Calculated properties

Task: estimate the DFT (LDA) result for ScAl2CNO [R-3m] (remark: doubtful: it includes the strain energy of another functional's geometry).
Answer: heat of formation -1.93 eV atom⁻¹

Q: What does MACE-MPA-0 (machine-learned potential) give for monoclinic Sr2SiCN4 [C2/m, No. 12] (under biaxial strain of -0.8% in the (001) plane)?
A: The elastic strain energy is 0.433 meV atom⁻¹ and the average in-plane stress (tensile positive) is -0.438 GPa.